DFT results

DFT (r2SCAN) run on Dy10TiSi9O34 [Cm, no. 8] finished: STH level depth = 3.93 eV, stabilisation energy of the self-trapped hole relative to the delocalised hole = 2.34 eV
DFT (r2SCAN) run on TaNi3 [Pmmn, no. 59] finished: bulk modulus = 244 GPa